Simulation summary

Pb2Sn4Se5Te (P3m1) | DFT (PBEsol) | volume 27.7 Å³/atom
K2Pb2Se3 (C2/m) | r2SCAN meta-GGA | formation energy -0.92 eV/atom
NiSn (P213) | PBEsol+DMFT | largest lasting moment of a d shell in the paramagnet 0.032 μB | largest instantaneous moment of a d shell 0.941 μB | mass enhancement of the quasiparticles 1.228
NaCa2SbO (P4/mmm) | HSE06 hybrid DFT | computed smallest direct gap 1.356 eV
TaNb2W2Mo (Cmmm) | PET-OMAD-S (machine-learned potential) | formation energy -0.04 eV/atom
ScPtPdZn (I-4m2) | PET-OMat-S (machine-learned potential) (remark: without LO-TO splitting) | highest zone-center phonon 245 cm-1
Sc9Hf2Zr (Immm), ε_[010] = -2.25%, uniaxial | HSE06 hybrid DFT | density of states within about 0.4 eV of the Fermi level 1.230 states/eV per atom | energy relative to the unstrained cell 1.631 meV/atom | uniaxial stress, positive in tension -0.932 GPa
Nb2CSb MAX phase | BLYP | computed band gap 0.00 eV